[r²SCAN+rVV10] Ge4 Se1 Te3 in Pm (remark: doubtful: the cells may differ in a second way, such as a distortion that only some of them made, so their differences needn't come from the stated change): electron effective mass = 0.15 m_e
[HISS] Sc2FeSn4Ge2 in I4/mmm: volume = 21 Å³/atom